Within r2SCAN, a neutral P monovacancy (VP) (site 1 of 4) in Ga₆P₄AsSb [P3m1] (36-atom cell) is found to have an average outward breathing displacement of the defect's nearest neighbours of -0.295 angstrom and a largest displacement magnitude among host-lattice atoms of 0.532 angstrom.

Within r²SCAN+SOC, a neutral Ga self-interstitial (Gaᵢ) in SnGa₃Ir₄Ca₂ [P4̄m2] (30-atom cell, from the pure elements) (remark: doubtful: it includes the strain energy of another functional's geometry) is found to have a defect formation enthalpy ΔHf of 0.6 eV.

Within rVV10, a sheet of WMoS2Te2 [P2/m] (2 layers) is found to have a cleavage energy Ecl of 0.5 J/m^2.

Within vdW-DF3-opt2, V₁₀Ge₇ [P3̄1m] is found to have an average DOS within approximately ±0.4 eV of the Fermi level of 0.809 states/eV per atom.

Within r2SCAN, an Au atom occupying a Ru lattice site (AuRu) (site 5 of 5) in IrRu [Cm] (1 in 15) is found to have a lattice parameter along the a axis of 16.62 angstrom, a lattice constant b of 2.725 angstrom, a c-axis length of 6.419 angstrom, an average distance from the dopant site to its 12 nearest neighbors of 2.756 angstrom and a ΔV_atom/V_atom of 0.919 %.

Within rVV10, Sn₇CdO₈ [Pmm2] is found to have a ΔHf of -1.4 eV per atom.

Within MS2, Sr2LaMg3Pd6Hg3 [F222] is found to have an average DOS within approximately ±0.4 eV of the Fermi level of 0.427 states/eV per atom.

Within SOGGA, a Ca atom occupying a Pt lattice site (CaPt) in A15 PtTi₃ (1 in 8) is found to have an average DOS within approximately ±0.4 eV of the Fermi level of 1.192 states/eV per atom.

AlIr₂TaSr [I4̄m2] was studied in PET-OMat-S (machine-learned potential), where its bulk modulus B equals 127 GPa.

Within rMS-RPBEl, the (001) Pt₈Nb surface [I4/mmm] (5.9 Å film) (remark: doubtful: it includes the strain energy of another functional's geometry) is found to have a surface energy σ of 2.3 J/m^2.

AgHg2AlTe4 [I-42m] was studied in PET-MAD-S 1.6+D3(BJ) (machine-learned potential), where its ΔHf equals -0.3 eV per atom.

the (100) RuLaGe₃ surface [I4mm] (4.4 Å film) was studied in SG4, where its work function equals 4.1 eV.

Within PBEsol, ZrTi5C6 [C2/m] is found to have a ΔHf of -0.9 eV per atom.

Al₁₅AgNi₂Ti₃ [Cm] was studied in EAM (force field) (remark: doubtful: it relaxed to a cell whose proportions differ from the given one's by over 8%), where its volume equals 16 A^3/atom.

A W atom occupying a Hf lattice site (WHf) in HfO₂ [P4₂/nmc] (1 in 16) was studied in r2SCAN (remark: doubtful: two programs disagree under PBEsol), where its energy of substitution equals 6.3 eV.

the (101̄0) IrZrAs surface [P6̄2m] (11.4 Å film) was studied in PBEsol, where its average DOS within approximately ±0.2 eV of the Fermi level equals 0.460 states/eV per atom.